1. amorphous oxide with a metal composition of In:Ga:Zn = 3:1:2, O atom (bonded to 2 In and 1 Ga; 3.17 Å from the defect) at an O vacancy (charge 0; the missing O was bonded to 4 In; nearest metals In at 1.7 Å, In at 2.1 Å, In at 2.2 Å, In at 2.4 Å and Ga at 3.4 Å): r²SCAN (remark: such values missed their lab check; a learned potential made the glass; includes a lasting rearrangement of the glass) C_Q (e²qQ/h) of ¹⁷O 4.68 MHz, η$_{Q}$ 0.78
2. ethylenediamine-assisted hydrolysis of the Si–O bond in Si(OSiH$_{3}$)(OH)$_{2}$-OSiH$_{3}$ (SiO$_{2}$ cluster model) in aqueous solution, 3 additional explicit water molecules, 1 M etchant, associative mechanism: r2SCAN-D4/SMD//B3LYP-D4 (remark: this method missed its lab check) Gibbs free energy barrier at 25 °C (largest rise from the reactants or any preceding minimum) 56.0 kJ mol⁻¹, log10 k (Eyring, per bond, k in s⁻¹, 25 °C, 1 M etchant) 3.0
3. SiO$_{2}$/Si(001) stack (structure 2), added Cl atom (bonded to 1 Si at 2.10 Å; 0.7 Å into the amorphous SiO2 from the interface) at a regular Si-Si bond with added H and Cl (charge 0; 1.0 Å into the Si from the interface) in a stack: HSE (remark: one small model of the interface) net charge on Cl from ground-state IAO population analysis -0.27 e
4. single Al adatom at a B-type step on Al(111) with In in every other edge site: transition-state theory on PBEsol with r2SCAN+rVV10's prefactor (remark: the same calculation in r2SCAN+rVV10 missed its lab check on barriers; the adatom is metastable, as it's lower once it enters or rearranges the surface; the added element's arrangement is assumed) per-path rate constant for hopping along the foot of the step at 25 °C 8e+07 s⁻¹, per-path rate constant for hopping along the foot of the step at 100 °C 7e+08 s⁻¹, per-path rate constant for hopping along the foot of the step at 250 °C 8.3e+09 s⁻¹, per-path rate constant for hopping along the foot of the step at 400 °C 3.3e+10 s⁻¹